Simulation summary

harmonic transition-state theory on RPBE//rev-vdW-DF2 predicts that the reaction C2H5* → CH3CH* + H* on Mo(110) has a log10 of the forward rate constant in s⁻¹ (200 °C) of 8.0, a log10 of the forward rate constant in s⁻¹ (300 °C) of 9.0, a log10 of the forward rate constant in s⁻¹ (400 °C) of 9.6 and a log10 of the backward rate constant in s⁻¹ (300 °C, per site at unit coverages) of 5.3. harmonic transition-state theory on r²SCAN+rVV10//rev-vdW-DF2 predicts that the reaction CH3C* + O* → CH2C* + OH* on the Ru(10-15) surface (remark: the same calculation in rev-vdW-DF2 missed its lab check on barriers) has a log10 of the forward rate constant in s⁻¹ (200 °C, per site at unit coverages) of 0.4, a log10 of the forward rate constant in s⁻¹ (300 °C, per site at unit coverages) of 2.4, a log10 of the forward rate constant in s⁻¹ (400 °C, per site at unit coverages) of 3.9 and a log10 of the backward rate constant in s⁻¹ (300 °C, per site at unit coverages) of 1.6. harmonic transition-state theory on RPBE//rev-vdW-DF2 gives CO_ads → C_ads + O_ads on Rh(211) (O precoverage 7.5 nm⁻²) (lateral cell area: 1.07 nm²) (remark: the layer rearranges into a higher form than its reference, and a lower one may exist; the barrier may be too low, as DFT didn't follow the whole path) a log10 of the forward rate constant in s⁻¹ (200 °C) of -21.7, a log10 of the forward rate constant in s⁻¹ (300 °C) of -15.9, a log10 of the forward rate constant in s⁻¹ (400 °C) of -11.8, a log10 of the backward rate constant in s⁻¹ (300 °C, per site at unit coverages) of -1.5 and a log10 of the reaction probability per collision from the gas (300 °C, if the layer doesn't block it) of -21.7. harmonic transition-state theory on optB88-vdW//rev-vdW-DF2 gives *CH2CH(CH)O → *CHCH(CH)O + *H over Ir(211) (remark: the same calculation in rev-vdW-DF2 missed its lab check on barriers) a log10 of the forward rate constant in s⁻¹ (200 °C) of 8.7, a log10 of the forward rate constant in s⁻¹ (300 °C) of 9.5, a log10 of the forward rate constant in s⁻¹ (400 °C) of 10.1 and a log10 of the backward rate constant in s⁻¹ (300 °C, per site at unit coverages) of 5.3.